Nb4N3 [I4/mmm], O trapped at a vacancy of Nb, the lowest of the inequivalent Nb sites, O next to 5 Nb, host N displaced off the lattice sites by RPBE on rescaled r2SCAN geometries (remark: not checked against measurements; the lowest interstitial has a host atom off its site, which may take a high barrier to reach; in the undisturbed crystal it would dissolve less, bind to vacancies more strongly and perhaps move faster) -> binding energy of interstitial O to the vacancy (positive if they attract, without zero-point energy) 1.35 eV, binding energy of interstitial O to the vacancy (positive if they attract, with zero-point energy from r2SCAN) 1.34 eV